{"formula": "clean (110) facet of W", "case": "AlCl3 adsorbed, 1.13 nm² cell", "xc": "r²SCAN+rVV10", "closest approach of the molecule's Al to any surface W atom [angstrom]": 2.70, "closest approach of the molecule's Cl to any surface W atom [angstrom]": 2.57, "maximum relative elongation of the molecule's Al–Cl bonds on adsorption [%]": 10, "sum of the Bader net atomic charges over the adsorbed molecule [e]": -0.32}